Computed values

Al4Sb3As (P-43m), silicon at the antimony position, atomically ordered alloy / DFT-HSE06 (remark: not checked against measurements) / most positive stable charge 0.00 e / lowest stable defect charge state -1 e
MoSi2 (moly disilicide) (I4/mmm), gallium diffusing by the vacancy mechanism, Si-site substitutional–vacancy pair, vacancy also on the Si site / DFT-r2SCAN (remark: not checked against measurements; activation energies built on it missed their lab check) / barrier to migration parallel to the (001) plane 0.61 eV / upper bound on the migration barrier for three-dimensional diffusion 1.47 eV / E_saddle,max (solute hops) − E_min (solute–vacancy pair) 0.35 eV
Rh(EtCp)(CO)2 adsorbed on Rh(111) precovered with 7.6 CO per nm², cell cross-section 1.57 nm^2 / rev-vdW-DF2 / net Bader charge of the adsorbate 0.33 e / ΔΦ (after minus before adsorption) -1.19 eV / harmonic ν_max of the adsorbate 3187 1/cm
an Al vacancy near the interface of Si3N4 on the polar faces of Al0.25Ga0.75N, 3.9 Å into the Al0.25Ga0.75N from interface 2, the N face, (000-1), of Al0.25Ga0.75N against Si3N4, at a site bonded to 4 N / DFT-HSE06 (remark: one site in one model; this method missed its lab check) / +1/0 trap level above the Al0.25Ga0.75N valence band edge 1.07 eV / trap level (+1/0) below EC of Al0.25Ga0.75N 2.65 eV / trap energy ET − EV for the +1/0 transition, with respect to the a-Si3N4 valence band 0.64 eV / CTL (+1/0) depth below the a-Si3N4 CBM 3.80 eV / 0/-1 trap level above the Al0.25Ga0.75N valence band edge 1.58 eV / trap level (0/-1) below EC of Al0.25Ga0.75N 2.14 eV
bare CoSi2(111), ending in a Si-Co-Si trilayer, ordered monolayer of the amine C8H19N (R-NH2 → RNH2*, R = octyl), 4.1 molecules per nm², 2 per cell / optB88-vdW on rev-vdW-DF2 geometries (remark: not checked against measurements; not every molecule is bonded to the surface) / grafting energy per molecule from the vapour onto the ungrafted surface (favourable when negative) -1.56 eV
amorphous oxide with a metal composition of In:Ga:Zn = 5:1:6, O atom (bonded to 2 In and 2 Zn; 3.63 Å from the defect) at an O vacancy holding one H (charge -1; as H on metal; the missing O was bonded to 2 In and 1 Ga; nearest metals Ga at 1.6 Å, In at 1.7 Å, In at 2.4 Å, Zn at 3.3 Å and Zn at 3.7 Å) / LAK on r²SCAN geometries (remark: such values missed their lab check; a learned potential made the glass; it may ionize in a larger cell; metals trap two of the electrons, and in HSE06 such forms are almost never as stable as charge +1) / ¹⁷O quadrupole coupling constant (C_Q) 4.16 MHz
CF2 adsorbed on bare TaC(100), coverage 0.78 per nm², intact / rev-vdW-DF2 (remark: at best metastable, as a reacted form is lower in r2SCAN+rVV10) / d_min(C_ads-Ta_surf) 2.15 Å
HfZrO4 (hafnium zirconate) (Pc), pair made of lanthanum at the hafnium position and a vacant oxygen site, polar orthorhombic phase, Hf and Zr in alternate (001) planes, charge -2, spin 1/2, on the O site with 2 Hf and 1 Zr at a mean 2.11 Å, about C1 symmetry, nucleus: O with 2 Hf at 2.06 to 2.16 Å and 1 Zr at 2.12 Å, 4.78 Å from the atom with the most spin / DFT-HSE06 / Np↑ − Np↓ in the atom's PAW sphere 0.006 electrons